Calculated properties

| crystal | system | method | remark | energy change of the surface reaction, each species adsorbed on its own [eV] |
|---|---|---|---|---|
| surface reaction Ti(CH₃)₂_ads + H_ads → Ti(CH₃)_ads + CH₄_ads on Si-terminated C54-TiSi₂(111) | - | optB88-vdW//rev-vdW-DF2 | this method puts whole depositions too far uphill | -0.52 |
| reaction tmm* → CH2C(CH)CH2* + H* on Mo(111) | tmm: trimethylenemethane | rev-vdW-DF2 | not checked against measurements | 0.00 |
| CHCHCHCHC(ads) → CCHCHCHC(ads) + H(ads) on the Ru(101̄5) surface | - | RPBE//rev-vdW-DF2 | not checked against measurements | -0.76 |
| surface reaction Al(CH₃)ClI* → Al(CH₃)Cl* + I* on the Al-terminated γ-TiAl(110) surface | - | r²SCAN+rVV10//rev-vdW-DF2 | this method puts whole depositions too far uphill; the slab's lower magnetic state isn't used | 0.04 |